With ωB97M-V/SMD//B3LYP-D4 with no outer waters, we obtain for aqueous [CrF3(H2O)2]⁻ (square pyramidal, quintet) an IAO net charge q(Cr) of 1.24 e, an average F ligand charge (IAO) of -0.80 e, a mean IAO fragment charge per aquo ligand of 0.07 e, a most positive H atomic charge (IAO) of 0.430 e and a N_α − N_β on Cr of 3.86.